DFT results

Pd$_2$Ni$_2$PtLa (Cmmm) by hybrid DFT (HSE06) -> density of electronic states g(E) within roughly 0.4 eV on either side of the Fermi level 0.570 states/eV per atom, LaPtPd$_4$–LaPtNi$_4$ mixing energy (Cmmm endmembers as reference) 101.8 meV/atom